1. TiCoSi in Pnma, (001) surface, ending in Ti over Si: r²SCAN surface energy 2.90 J/m²
2. hexagonal BaSnSi3O9(11-20) surface in P-6c2, hexagonal, half a plane of Si2O4 termination above O: r²SCAN surface energy 1.59 J/m²
3. BiPtTe in P213, (210) surface, ending in half a plane of Pt over BiTe: r2SCAN+rVV10 surface energy 0.72 J/m²
4. delta-Ni<sub>2</sub>Al<sub>3</sub>, (10-10) facet, outermost layer a half layer of Al, subsurface NiAl: r²SCAN surface energy 1.99 J/m²